lutetium gold germanide LuAuGe [P6$_{3}$mc], +2% [1-100] uniaxial strain by HSE06 → computed band-gap energy 0.0 eV
magnesium cadmium nitride Mg$_{2}$CdN$_{2}$ [I4/mmm] by HSE06 → cell volume per atom 13 Å³/atom